First-principles data

With r²SCAN with HSE06 band edges, we obtain for substitutional F on the S site in aktashite (Cu$_{6}$Hg$_{3}$As$_{4}$S$_{12}$) (Wyckoff site 9b, x = 0.11, y = 0.34, z = 0.72, growth conditions minimizing the defect formation energy) a defect formation energy at mid-gap of 0.70 eV.